Ti₃VSi₂Ge₂ (Pmmm, orthorhombic) | PET-OMAD-S (machine-learned potential) | formation energy -0.49 eV per atom
Hf₃InN₄ (Pm3̄m, cubic) | DFT-PBEsol | lowest optical phonon at the zone centre (negative if imaginary) 122.7 cm⁻¹
gallium(II) sulfide, two-dimensional (2D) nanosheet, +0.5% in-plane uniaxial strain perpendicular to the shortest lattice vector | RPBE | lowest optical phonon at the zone centre (negative if imaginary) 71.13 cm⁻¹
AlGa3As4 (P-43m), on the lattice of AlIn3As4 | mBJ | theoretical smallest direct gap 0.685 eV [measured: Ga0.75Al0.25As (alloy, F-43m): band gap = 1.81 eV (film, 300 K, direct, reflectivity)]
rock-salt yttrium nitride (Fm3̄m, cubic), uniaxial strain ∥ [110]: -4.5% | DFT (LDA) | energy relative to the unstrained cell 30.19 meV/atom | uniaxial stress, positive in tension -15.55 GPa
In₂CrFe₃O₉ (Ama2, orthorhombic) | PBE+U | formation energy -1.88 eV per atom
fluorite-type cobalt disilicide (Fm3̄m, cubic), (001) plane strained biaxially by +2% | DFT-PBEsol (remark: without LO-TO splitting) | highest zone-center phonon frequency 363 cm⁻¹
HfTa₃O₈ (Pmmm, orthorhombic) | DFT-PBEsol | volume 11.9 Å³ per atom
TiVS₄ (P3̄m1, trigonal) | PBE+D3(BJ) | volume 17.0 Å³ per atom
MgZnO2 (R-3m) | rigid-ion Morse (force field) | bulk modulus 179 GPa
GeSi₁₁ (Pmm2, orthorhombic), uniaxial strain ∥ [010]: +1% | MACE-MPA-0 (machine-learned potential) | energy relative to the unstrained cell 0.789 meV/atom | uniaxial stress, positive in tension 1.232 GPa
Ge₂ScGaTe₅ (P3m1, trigonal) | rev-vdW-DF2 | volume 27.9 Å³ per atom